Simulation summary

Crystal & Symmetry & System & Functional & Remark & Energy of substitution [eV] \\
\hline
cubic AgLaMg₂ & F4̄3m, No. 216 & K on the La site (KLa), 1 out of 8 & r²SCAN & - & 2.09 \\
tetragonal ordered Ga₀.₇₅Al₀.₂₅Sb & P4̄m2, No. 115 & Cd on the Ga site (CdGa) (site 1 of 2), 1 out of 12 & HSE & - & 0.92 \\
monoclinic ZrSi₂ & C2/c, No. 15 & In on the Si site (InSi) (next to 4 Si and 4 Zr), 1 out of 20 & GGA-PBEsol & - & 0.81 \\
In4Ga2P3As3 & Pm & Si substituting for Ga (next to 1 As and 3 P), 1 in 4 & optB88-vdW & doubtful: it includes the strain energy of another functional's geometry & 1.15 \\
orthorhombic Al₂In₅Sb₇ & Imm2, No. 44 & As on the Sb site (AsSb) (site 3 of 4), 1 out of 14 & r2SCAN-L & doubtful: it includes the strain energy of another functional's geometry & -0.23 \\
VWTaC3 & P3m1 & Ti substituting for V, 1 in 4 & GGA-PBEsol & - & -1.23 \\
Ga3Al5N7As & Cm & Zn substituting for Ga (site 1 of 3), 1 in 6 & PET-OMat-S (machine-learned potential) & - & 0.35 \\
orthorhombic ordered Ga₀.₂₅Al₀.₇₅Sb & Amm2, No. 38 & As on the Sb site (AsSb) (next to 4 Al), 1 out of 16 & GAM & doubtful: it includes the strain energy of another functional's geometry & -0.22 \\
orthorhombic InTi₃N & Cmmm, No. 65 & As on the N site (AsN), 1 out of 6 & PET-OMat-S (machine-learned potential) & - & 3.98 \\
orthorhombic AlYGeO₅ & Pbam, No. 55 & Zn on the Al site (ZnAl), 1 out of 4 & r2SCAN-L & doubtful: it includes the strain energy of another functional's geometry & 6.17 \\
orthorhombic AlGa₅P₆ & Pmm2, No. 25 & Se on the P site (SeP) (site 1 of 4), 1 out of 12 & DFT-LDA & doubtful: it includes the strain energy of another functional's geometry & 0.66 \\
trigonal PtIr₂ & P3̄m1, No. 164 & Pd on the Pt site (PdPt), 1 out of 9 & vdW-DF2 & doubtful: it includes the strain energy of another functional's geometry & -0.04 \\
Mg3Cd3S5Te & Cm & As substituting for S (site 3 of 5), 1 in 15 & DFT-LDA & doubtful: it includes the strain energy of another functional's geometry & 2.37 \\
monoclinic ZnBe₂Te₃ & Cc, No. 9 & Ag on the Zn site (AgZn), 1 out of 6 & PET-OMat-S (machine-learned potential) & - & 0.85 \\
orthorhombic Zn₃AgBa₂ & Fmmm, No. 69 & Cd on the Ag site (CdAg), 1 out of 4 & GGA-PBEsol & - & 0.00 \\
orthorhombic In₂Mg₅Sr & Immm, No. 71 & Ge on the In site (GeIn), 1 out of 6 & MS2 & doubtful: it includes the strain energy of another functional's geometry & -0.43 \\